Crystal	Space group	System	Functional	Result	measured
NbRu6Si5	Cmmm	-	DFT-r2SCAN	DOS within ~0.4 eV of EF 0.540 states/eV per atom	-
ScTiP2	R-3m	on the lattice of ScHfP2	PBEsol+SOC	DOS within ~0.2 eV of EF 0.557 states/eV per atom; Fermi-surface average of vF 4.019 10⁵ m/s	-
HfTi4N	C2/c	-	PET-MAD-S 1.6 (machine-learned potential)	softest optical mode frequency at q = 0 (negative if unstable) 85.86 1/cm	-
orthorhombic tridymite (SiO2)	C2221	+2% strain along the [100] axis, no transverse cell relaxation	WC	electron band mass 1.41 m_e	SiO2 (amorphous): electron mass 0.5 m_e (film, tunnelling effective mass, thermally grown thin oxide, Fowler-Nordheim tunnelling)